Simulation summary

## Cs2HgF4 [I4/mmm], (001) surface, 14.2 Å film
HSE06 results
surface formation energy: 0.13 J m⁻²